First-principles data

| crystal | system | method | remark | net number of Rh atoms deposited per unit area per cycle at 100 °C [atoms/nm²] | net number of Rh atoms deposited per unit area per cycle at 200 °C [atoms/nm²] | net number of Rh atoms deposited per unit area per cycle at 300 °C [atoms/nm²] |
|---|---|---|---|---|---|---|
| thermal atomic layer deposition of rhodium on Rh(111) with Rh(EtCp)(chd) as the precursor and HCHO as the co-reactant | doses: 10 Pa for 2 s then 100 Pa for 10 s, with 5 s purges, chd: 1,3-cyclohexadiene | a mean-field microkinetic model on optB88-vdW//rev-vdW-DF2 (worse than guessing on published processes) | this model missed its lab check; the model has no sink for the precursor's carbon, so any that stays limits growth; no growth of Rh, with solid C favoured; that may be false, as this functional puts deposition too far uphill | 0.0086 | 0.010 | 0.073 |